Calculated properties

HSEsol predicts that wolframite nickel tungstate(001) (film thickness 7.3 Å) (remark: not the ground state) has a largest spin moment on one atom of 1.671 μB.